DFT results

crystal; symmetry; functional; result
Cd₂MgZn₃O₆; Cm; PBE; "average distance from Zn to its 4 nearest neighbors 2.025 Å; average distance from Mg to its 4 nearest neighbors 1.997 Å"
ordered Zn₀.₂₅Cd₀.₇₅P₂; C222; PBEsol; average distance from Zn to its 4 nearest neighbors 2.433 Å